Simulation summary

Formula; Symmetry; Case; Functional; Remark; Surface energy [J/m²]
Fe4Co3Pd; I4/mmm; (100) surface, film thickness 9.6 Å; r²SCAN; -; 2.21
Zr4AlC2Sb; P-6m2; (11-20) surface, film thickness 8.3 Å; GGA-PBEsol; -; 1.97
HfTaW2Si2; Fmm2; (110) surface, film thickness 6.5 Å; PET-OMAD-S (machine-learned potential); -; 2.57
Nb3V; Fm-3m; (110) surface, 4.5 Å film; r²SCAN; -; 2.24
Nb6MoRu; I4/mmm; (100) surface, film thickness 4.5 Å; SevenNet-0 (machine-learned potential); -; 2.19
Zr6CuTe2; P-62m; (10-10) surface, film thickness 13.1 Å; GGA-PBEsol; -; 1.47
Pb6Se5Te; C2/m; (010) surface, film thickness 13.1 Å; PET-OMat-S (machine-learned potential); -; 0.27
V3PdCu; I4mm; (110) surface, 4.2 Å film; optPBE-vdW; doubtful: it includes the strain energy of another functional's geometry; 2.06
Ba2Y2O5; C2/m; (010) surface, film thickness 8.5 Å; r2SCAN+SOC; -; 0.82
MoCuAl4; P4/mmm; (101) surface, film thickness 13.5 Å; vdW-DF3-opt1; doubtful: it includes the strain energy of another functional's geometry; 1.07
BaPdP; P63/mmc; (11-20) surface, film thickness 4.2 Å; HSE; doubtful: it includes the strain energy of another functional's geometry; 0.77
WRuGe2; Fm-3m; (110) surface, 8.6 Å film; HSEsol+SOC; doubtful: it includes the strain energy of another functional's geometry; 1.28
orthorhombic YAlO3; -; (001) surface, film thickness 7.7 Å; GGA-PBEsol; -; 1.61
VMoRu; P4/nmm; (100) surface, film thickness 7.5 Å; HSEsol; doubtful: it includes the strain energy of another functional's geometry; 3.40
Cd3SSe2; Cc; (010) surface, film thickness 19.1 Å; r2SCAN+D3(BJ)-ATM+SOC; -; 0.51
HfTaAu; P4/nmm; (100) surface, film thickness 6.9 Å; PET-OMAD-S (machine-learned potential); -; 2.23
MgAg3ZnGa; P21/m; (100) surface, film thickness 7.4 Å; r²SCAN; -; 0.96
IrPtSn4; P4/mmm; (101) surface, film thickness 3.7 Å; GGA-PBEsol; -; 0.84
Y2CuSe; Cmcm; (100) surface, film thickness 11.6 Å; LDA; doubtful: it includes the strain energy of another functional's geometry; 1.40
TiRuCoAl; F-43m; (110) surface, film thickness 10.4 Å; GGA-PBEsol; -; 2.75
perovskite YRuO3; -; (001) surface, film thickness 10.2 Å; GGA-PBEsol; -; 1.64
Co3PdNi3; I4mm; (100) surface, 3.8 Å film; EAM (force field); -; 2.10
Y3Te2Se; I4/mmm; (110) surface, film thickness 5.9 Å; PET-MAD-S 1.6 (machine-learned potential); -; 0.31
Cs2SiH2F4; C2/m; (010) surface, film thickness 5.9 Å; HSE; doubtful: it includes the strain energy of another functional's geometry; 0.31